First-principles data

r2SCAN+U gives La2CuCoO6 (P21/c) a saturation magnetic polarisation J_s of 0.20 T.
r2SCAN meta-GGA predicts that the V-Co-Al compound V2CoAl (No. 139) has a saturation magnetic polarisation J_s of 0.18 T and a DOS spin polarization at E_F of -22 %.
r2SCAN meta-GGA gives Li2PuMo2O10 (P-1) a saturation magnetic polarisation J_s of 0.10 T.
r2SCAN meta-GGA predicts that Sc2VInC (scandium vanadium indium carbide) (No. 123) has a saturation magnetic polarisation J_s of 0.25 T and a DOS spin polarization at E_F of 20 %.
r2SCAN meta-GGA predicts that the Y-Ru-Ag compound Y8RuAg2 (No. 12) has a saturation magnetic polarisation J_s of 0.018 T and a DOS spin polarization at E_F of 16 %.
r2SCAN+U predicts that SrVMoO6 (strontium vanadium molybdenum oxide) (No. 1) has a saturation magnetic polarisation J_s of 0.095 T.
r2SCAN meta-GGA predicts that Ba8AgGe2 (barium silver germanide) (No. 12) has a saturation magnetic polarisation J_s of 0.036 T and a DOS spin polarization at E_F of -9 %.
r2SCAN meta-GGA predicts that YCr2Fe10 (Immm) has a saturation magnetic polarisation J_s of 1.59 T and a DOS spin polarization at E_F of -16 %. Experiment gives YCr2Fe10 (ThMn12 type, I4/mmm) a saturation moment per atom of 1.31 μB (average per 3d transition metal atom).
r2SCAN meta-GGA gives the Ti-V-Mo compound Ti2VMo (No. 225) a saturation magnetic polarisation J_s of 0.61 T and a DOS spin polarization at E_F of -16 %.
r2SCAN+U predicts that FrAmW2O8 (P-1) has a saturation magnetic polarisation J_s of 0.40 T.
r2SCAN meta-GGA gives K2Cu3MgF12 (R-3m) a saturation magnetic polarisation J_s of 0.069 T and a DOS spin polarization at E_F of 49 %.
r2SCAN meta-GGA gives Hf6Co5Ir (Immm) a saturation magnetic polarisation J_s of 0.34 T and a DOS spin polarization at E_F of 62 %.